Computed values

crystal	symmetry	method	shear modulus [GPa]	Young's modulus [GPa]
ilmenite NiTiO₃	R3̄, rhombohedral	r2SCAN	92	239
HfTaMn	I4mm, tetragonal	r2SCAN	80	209
normal spinel MgIn₂S₄	-	r2SCAN+rVV10	27	73
Zn₂AsN₃	Cmc2₁, orthorhombic	r2SCAN+rVV10	88	226